1. orthorhombic CaFeAlO₄ in Ccc2: r2SCAN meta-GGA largest local magnetic moment (spin contribution) 4.010 μB
2. rhombohedral Li₃Fe₃PdO₈ in R3̄m: r2SCAN meta-GGA largest local magnetic moment (spin contribution) 4.113 μB
3. TiVO₄, free-standing 2D crystal, under an in-plane biaxial strain of -0.8%: LDA+U largest local magnetic moment (spin contribution) 0.965 μB
4. BaFeMn2O6 in C2/m: PBE+U largest local magnetic moment (spin contribution) 4.290 μB
5. orthorhombic SnNiBO₄ in Cmce: PBE+U largest local magnetic moment (spin contribution) 1.800 μB
6. GdAsO4 in I41/amd: PBE+U largest local magnetic moment (spin contribution) 6.840 μB
7. AgMnZrO4 in Imma: PBE+U largest local magnetic moment (spin contribution) 3.930 μB
8. Gd2IrZn3 in P63/mmc: PBE+U largest local magnetic moment (spin contribution) 7.000 μB
9. orthorhombic Fe₃NiAsP in Pmc2₁: DFT (PBE) largest local magnetic moment (spin contribution) 2.350 μB
10. monoclinic TaRuO₄ in P2₁/c: DFT (PBEsol) largest local magnetic moment (spin contribution) 0.465 μB
11. cubic MnHf₃O₄F₆ in Fm3̄m: PBE+U largest local magnetic moment (spin contribution) 4.710 μB
12. orthorhombic CrZn₃As₂Cl₂ in Cmm2: HSEsol largest local magnetic moment (spin contribution) 3.488 μB